Computed values

gas-phase reaction TiCl3(NHtBu) → TiCl3 + NHtBu by a collision-limit estimate on CCSD(T)//PBE0-D3(BJ) (remark: not checked against measurements) => log10 k∞ (s⁻¹), upper bound, 200 °C -18.1, log10 k∞ (s⁻¹), upper bound, 300 °C -11.5, log10 k∞ (s⁻¹), upper bound, 400 °C -6.9
amorphous SiO2 with 4.1 OH per nm², benzoic acid adsorbed, 1.45 nm² cell, gas at 10 Pa by transition-state theory on r2SCAN+rVV10 (remark: not checked against measurements; one patch of a glass that a learned potential made; the slab has a lower form) => common logarithm of the fraction of sites occupied by the intact molecule at equilibrium at 250 °C, disregarding reactions -1.8
bare Cu(111) surface, reaction [CH3S]* + Ru(EtCp)2 → EtCp* + [CH3S]Ru(EtCp)* (Ru(EtCp)2 = bis(ethylcyclopentadienyl)ruthenium) at a full inhibitor layer of methanethiol (bound by MeSH → CH3S* + ½ H2; 6.1 per nm²), slab cell with a surface area of 1.48 nm² by rev-vdW-DF2//r2SCAN+rVV10 (remark: not checked against measurements; a product has no bond to the surface, and might desorb; the separated products may be too high) => ΔEr for non-interacting reactants going to non-interacting products 3.34 eV
perovskite-phase SrTiO₃ with 2 interstitial hydrogen and 1 strontium vacancy for every 8 formula units, most favorable arrangement found, cell and ions relaxed, space group Pm, pseudo-cubic axes with a ≤ b ≤ c, monodomain fixed-strain response at 0 K by r2SCAN+rVV10 with PBEsol's Born charges and ε∞ (remark: this method missed its lab check; the cell is polar, so this may be a frozen ferroelectric's response; omits the quantum motion that keeps real SrTiO3 non-polar) => dielectric constant along b between fields of ±1 MV/cm 103, induced dipole moment per unit volume along b in a 1 MV/cm field 9.04 μC/cm2, energy storage density at 1 MV/cm along b 3.60 J/cm³
pristine Si(001)(2×1), band of the Si-H stretch of SiH bonded to two Cl and Ge (one mode per cell) at the reacting site after the step SiH2Cl2(g) → SiHCl2* + H* (at the two atoms of one dimer (bare Ge and bare Ge)), A_cell = 2.4 nm² by GGA-PBEsol (remark: the product may have lower forms) => harmonic frequency ω 2137 1/cm
N on S's site beside N on S's site across the layer in free-standing monolayer 2H-WS2 by r2SCAN+rVV10 (remark: such values missed their lab check) => transition level ε(0/-) measured from the VBM 1.12 eV, transition level ε(0/-) measured down from the CBM 0.85 eV, absolute (0/-1) transition level (vacuum level = 0) -4.83 eV, transition level ε(-/2-) measured from the VBM 1.91 eV, transition level ε(-/2-) measured down from the CBM 0.06 eV, absolute (-1/-2) transition level (vacuum level = 0) -4.04 eV
SiHCH₃ on the Co/Si-terminated (100) surface of CoSi by rev-vdW-DF2 (remark: some starts fell apart, so it may be short-lived) => shortest interfacial Si–Co bond, adsorbate Si to surface Co 2.23 Å, shortest adsorbate-surface Si-Si bond length 2.32 Å, shortest interfacial H–Co bond, adsorbate H to surface Co 1.58 Å, carbon–hydrogen bond length in the adsorbate 1.10 Å, carbon–silicon bond length in the adsorbate 1.87 Å, silicon–hydrogen bond length in the adsorbate 1.79 Å
the reaction AlFI2* → AlFI* + I* on Al-terminated Al3Ta(110) by harmonic transition-state theory on rev-vdW-DF2 (remark: this method missed its lab check on barriers) => log10 of the forward rate constant in s⁻¹ at 200 °C 7.6, log10 of the forward rate constant in s⁻¹ at 300 °C 8.4, log10 of the forward rate constant in s⁻¹ at 400 °C 9.1, common logarithm of the rate constant of the back reaction in s⁻¹ per site, at 300 °C and unit coverages 12.3, log10 of the reaction probability per incident gas molecule at 300 °C 0.0
NH₂/OH/NH-terminated amorphous Si₂N₂O (1.7, 3.4 and 3.4 groups/nm², respectively), reaction Mo(CO)6 → Mo(CO)5* + CO, slab cell with a surface area of 1.18 nm² by ωB97M-V//r2SCAN+rVV10 (remark: not checked against measurements; its edge-sharing tetrahedra may be unusually reactive; one patch of a glass that a learned potential made; the slab has a lower form) => reaction energy from the separated reactants to the adsorbed products -0.01 eV, ΔEr for non-interacting reactants going to non-interacting products 0.16 eV, ΔE_des (gaseous product) 0.17 eV
gaseous Al(C2H5)2(MeCp) by PBE0-D3(BJ) => dipole moment μ 1.14 D, HOMO energy level -5.85 eV, computed HOMO/LUMO gap, ΔE(H-L) 5.56 eV, zero-point energy 632.8 kJ mol⁻¹, Sm° (T = 298 K) 491 J/(mol K)
Sn-alloyed BaTiO₃ perovskite with 3 Sn on the Ti sublattice per 8 formula units, Cm structure, one quasi-random supercell, no external stress, pseudo-cubic axes a, b, c from shortest to longest by GGA-PBEsol (remark: not checked against measurements; includes local shifts around the defects) => mean Ti polar displacement along the a axis 0.048 Å, b component of the average Ti polar displacement 0.104 Å, mean Ti polar displacement along the c axis 0.104 Å
gas-phase reaction Mo(O)HBr3 → MoOBr2 + HBr by transition-state theory on ωB97M(2)//ωB97M-V (remark: not checked against measurements; the program warned about an electronic state; the products need a change of spin) => log10 of the high-pressure-limit unimolecular rate constant k∞ in s⁻¹ at 200 °C 4.8, log10 of the high-pressure-limit unimolecular rate constant k∞ in s⁻¹ at 300 °C 6.4, log10 of the high-pressure-limit unimolecular rate constant k∞ in s⁻¹ at 400 °C 7.5
reaction Ir(cyclo[CCH2CH2CHCHCH2CH2CH])* → Ir* + cyclo[CCH2CH2CHCHCH2CH2CH]* on Ir(111) precovered with 3.9 O per nm², lateral cell area: 1.03 nm² by rev-vdW-DF2 (remark: the saddle has no imaginary mode on a rigid slab; the layer rearranges into a higher form than its reference, and a lower one may exist; the barrier may be too low, as DFT didn't follow the whole path; DFT didn't follow the whole path) => length of the breaking Ir-C bond in the transition state 2.91 Å, net QTAIM charge on the adsorbate in the transition state 0.37 e, ZPE correction to Ea,fwd -0.07 eV
wurtzite-type Al₀.₆₇Sc₀.₃₃N with yttrium substituted on 16.7% of the cation sites, film orientation (0001), -2% biaxial strain, Al₂₄Sc₁₆Y₈N₄₈ simulation cell, one quasi-random structure by r2SCAN+rVV10 (remark: not checked against measurements) => piezoelectrically stiffened longitudinal sound velocity along the c axis 7.95 km s⁻¹
a-Si₃N₄ with 4.3 NH₂/nm² and 4.3 NH/nm², reaction B2H6 → B2H6* (in which its B-H bond parts), lateral cell area 1.16 nm², under 10 Pa of gas by transition-state theory on ωB97M-V//r2SCAN+rVV10 (remark: r2SCAN+rVV10 missed its lab check on sticking probabilities; its edge-sharing tetrahedra may be unusually reactive; one patch of a glass that a learned potential made; the slab has a lower form) => Arrhenius activation energy for reaction from the adsorbed state (250 °C) 0.16 eV, log10 k_fwd (k_fwd in s⁻¹, adsorbed reactant) at 250 °C 10.1, log10(r_fwd / s⁻¹) per site at 250 °C, reverse reaction neglected 3.1
zinc blende Ge₀.₅Si₀.₅, selenium replacing germanium by HSE => ZPL of the conduction-band-to-defect transition (initial charge state +2) 0.68 eV
splitting of a free MoF₅ molecule into neutral MoF₄ and F fragments by B2GP-PLYP-D3(BJ)//ωB97X-D3(BJ) (remark: not checked against measurements) => 0 K bond dissociation energy 4.01 eV
OH-covered Cu₂O(100) (5.6 bridging OH per nm²), a model for native Cu oxide, reaction O-H* + RuO4 → O-RuO3(OH)*, slab cell with a surface area of 1.43 nm² by optB88-vdW//r2SCAN+rVV10 (remark: not checked against measurements) => reaction energy from the separated reactants to the adsorbed products -1.34 eV
GaN:O in the held-flat layered hexagonal structure, O on 6.25% of anion sites, compensating cation vacancies on 2.08% of cation sites, Ga₄₇N₄₅O₃ supercell, zero stress by r2SCAN+rVV10 (remark: not checked against measurements) => total energy difference with respect to the wurtzite phase 450.5 meV per formula unit
gas-phase reaction SiPh(OMe)3 + NH3 → SiPh(NH2)(OMe)2 + MeOH by r2SCAN-D4//PBE0-D3(BJ) (remark: not checked against measurements; the barrier from the reactants' complex may be much higher) => apparent enthalpy barrier of the single step at 298 K, relative to infinitely separated reactants 108.7 kJ mol⁻¹
dissociative ionization of gaseous MoO₂HCl into MoO₂Cl + H⁺ + 2 e⁻ by electron impact by CCSD(T)//ωB97X-D3(BJ) (remark: not checked against measurements; some of this molecule's thresholds have a large triples correction) => thermochemical threshold Eth(0 K) 16.58 eV
an isolated pair of neutral Cr and Mn atoms, lowest electronic state found, classical scattering by the repulsive part of the potential, by centre-of-mass energy by scalar-relativistic PBE0 (remark: not checked against measurements) => σm at 100 eV 2.77 Å², σm at 300 eV 1.76 Å², σm at 1000 eV 0.987 Å², σm at 3000 eV 0.510 Å²
gas-phase ion-pair process e⁻ + SiH₂(OH)₂ → SiH₂(OH)⁺ + OH⁻ + e⁻ by CCSD(T)//ωB97X-D3(BJ) (remark: not checked against measurements) => thermochemical threshold Eth(0 K) 11.13 eV
pristine TiN(100), O atom (bonded to Ti of the surface) of reacted N2O (split into N2 (on Ti) and O (on Ti)), coverage = 0.86/nm2 by r2SCAN ΔSCF on r2SCAN+rVV10 geometries (remark: not checked against measurements; other products may be lower) => ΔBE(O 1s) vs. O bonded to N in N₂O(g) (adsorbate-free surface work function Φ added) -10.15 eV, O 1s initial-state shift vs. N-bound O in N₂O(g), adsorbate-free surface work function added -5.48 eV, core-hole screening part of the O 1s CLS relative to O bonded to N in an isolated N₂O molecule, with the pre-adsorption surface work function added to the binding energy -4.67 eV
gas-phase reaction SnH3(nPr) → SnH3 + nPr by a collision-limit estimate on ωB97M(2)//PBE0-D3(BJ) (remark: not checked against measurements) => log10 k∞ (s⁻¹), upper bound, 200 °C -11.8, log10 k∞ (s⁻¹), upper bound, 300 °C -6.4, log10 k∞ (s⁻¹), upper bound, 400 °C -2.7
Mo₄₈Si₁₂C₄₀ (amorphous), quenched from the melt by LDA on PBEsol geometries (remark: some light atoms bonded to each other; a learned potential made the glass) => density of states at the Fermi level 0.46 states/(eV atom)
non-crystalline In-Zn oxide of metal composition In:Zn = 2:1, In atom (neighbours O at 2.07, 2.07, 2.11, 2.16 and 2.36 Å; nearest metal Zn at 3.11 Å; 2.34 Å from the defect) at an O vacancy (charge +2; the missing O was bonded to 4 In; nearest metals In at 2.0 Å, In at 2.1 Å, In at 2.3 Å, In at 2.6 Å and In at 3.4 Å) by HSE06 on r2SCAN geometries (remark: such values missed their lab check, which had only other elements; a learned potential made the glass) => QCC C_Q for In-115 -210 MHz, EFG asymmetry parameter η 0.56
low-density amorphous InGaZnO₄ (4.75 g/cm³), O atom (bonded to 1 In and 2 Zn; 3.89 Å from the defect) at an O vacancy (charge +2; the missing O was bonded to 1 In, 1 Ga and 1 Zn; nearest metals Zn at 2.0 Å, In at 2.3 Å, Ga at 2.9 Å, Zn at 3.2 Å and Ga at 3.3 Å) by LAK on r2SCAN geometries (remark: such values missed their lab check; a learned potential made the glass; the sign means little, as η is near 1) => ¹⁷O quadrupolar coupling constant C_Q 2.65 MHz
Al(Me-amd) adsorbed on Al-terminated RuAl(100), Me-amd: N,N'-dimethylacetamidinate by rev-vdW-DF2 => d(C–C) in the adsorbate 1.52 Å
polar Pca2₁ orthorhombic HfO₂, (111) orientation, -1% biaxial strain, uniform P reversal, SA pathway (O across the cation planes) via Pbcm by HSE06 on r2SCAN+rVV10 geometries => computed bandgap (at the transition state) 5.91 eV
hexacoordinate site on the (01-12) face of GaF₃, reaction Ga* + 3 F* + Hacac(g) → Ga vacancy + GaF2(acac)(g) + HF(g) at a top Ga atom (originally bonded to 6 F), A = 2.01 nm² per surface cell by rev-vdW-DF2//r2SCAN+rVV10 (remark: r2SCAN+rVV10 missed its lab check on which materials etch) => overall reaction energy per removed atom 2.71 eV
the gas-phase dissociative ionization e⁻ + AlMe(NMe2)2 → Al(NMe2)2 + CH3⁺ + 2 e⁻ by PBE0-D3(BJ)//ωB97X-D3(BJ) (remark: not checked against measurements) => thermochemical threshold Eth(0 K) 13.45 eV